With DFT-HSE06, we obtain for tetragonal SrFeSi4O10 (P4/ncc) a calculated least direct gap of 4.47 eV. Calculations on orthorhombic DyMnB4 (Pbam) with DFT-r2SCAN yield a states at the Fermi level per eV per atom of its element (Dy 5d) of 0.22, a states at the Fermi level per eV per atom of its element (Mn 3d) of 0.81 and a states at the Fermi level per eV per atom of its element (B 2p) of 0.11. Calculations on Li2BaS2 (I4/mmm) with DFT-r2SCAN yield a hole mass (in the ab plane) of 2.4 m_e and a hole mass (along c) of 0.49 m_e. Calculations on orthorhombic Ti2NbMo3 (Cmmm) with DFT-r2SCAN yield an absorption of a small sphere in water (400 to 700 nm) of 13 μm²/μm³ and an absorption of a small sphere in water (700 to 1350 nm) of 3.8 μm²/μm³.